At the r2SCAN level, CaIr2GaSi [P4/nmm] shows an atomic volume of 17 Å³/atom.
According to PBEsol, a neutral sulfur antisite on the mercury site (site 3 of 3) in Zn2Hg3CdS6 [P3m1] (36-site supercell, all Δμ = 0 relative to the elemental phases) has a ΔE_f of 2.1 eV.
According to LDA, Sn4SeS3Te4 [Cm] has a mean density of states in a window of roughly ±0.4 eV centred on E_F of 0.303 states/eV per atom.
According to r2SCAN, GeSi4 [I-4m2] has an a-axis length of 3.881 Å and a lattice constant c of 27.37 Å.
At the r2SCAN+rVV10 level, a neutral interstitial fluorine atom in CrCsTe2 [R3m] (cell size N_atoms = 28) shows a net magnetic moment of the simulation cell (spin only) of 20.05 μB and a largest local magnetic moment (spin contribution) of 3.386 μB.
According to N12-SX, the (1 0 0) face of arsenopyrite-type FeAsTe (t_film = 11.2 Å) has an electron affinity (EA) of 4.0 eV.
According to r2SCAN, a neutral interstitial hydrogen atom in Tl3OAt [P63/mmc] (cell size N_atoms = 30) (remark: doubtful) has a largest local magnetic moment (spin contribution) of 0.550 μB.
According to rVV10, a chlorine dopant on a sulfur site (site 2 of 2) in TaHf2S4Se2 [P-3m1] (substituted fraction x = 1/16) has a mean density of states in a window of roughly ±0.4 eV centred on E_F of 0.350 states/eV per atom.
According to PBEsol, ZrRb2Sb2 [Ibam] has an E_f of -0.5 eV atom⁻¹.
At the PBEsol+DMFT level, the (1 0 0) face of CoFe5Mn2 [I4mm] (t_film = 3.9 Å) shows a largest screened d-shell local moment in the paramagnetic phase of 3.669 μB and a max. instantaneous d moment of 3.798 μB.
According to rMS-RPBEl, SnPd2Sc2 [R-3m] has a mean density of states in a window of roughly ±0.2 eV centred on E_F of 0.229 states/eV per atom.
According to PBEsol+SOC, the (0 0 1) face of uranium antimonide [Fm-3m] (t_film = 18.3 Å) has a mean density of states in a window of roughly ±0.2 eV centred on E_F of 3.039 states/eV per atom, a largest local magnetic moment (spin contribution) of 2.128 μB and a highest atom-resolved orbital moment m_L in absolute value of 2.914 μB.
According to r2SCAN, a magnesium dopant on a platinum site in Pt2B [P63/mmc] (substituted fraction x = 1/16) has a substitution energy E_sub of -1.5 eV.
At the HSE06 level, the (0 1 0) face of ordered K0.6Na0.4I [Immm] (t_film = 6.8 Å) shows an avg. NN distance r_NN of 3.329 Å, a geometric slab thickness excluding atomic radii of 4.126 Å and a minimum atomic pair distance r_min of 3.157 Å.
According to SOGGA11-X, Ni4TiZr2Sb4 [I-42m] has a calculated largest energy gap near the Fermi level of 1.841 eV and a calculated energy gap between occupied and unoccupied states of 1.841 eV.
At the r2SCAN level, the (11-20) face of Ga3In2AsSb4 [R3m] (t_film = 8.8 Å) shows an avg. NN distance r_NN of 2.621 Å, a geometric slab thickness excluding atomic radii of 7.718 Å and a minimum atomic pair distance r_min of 2.416 Å.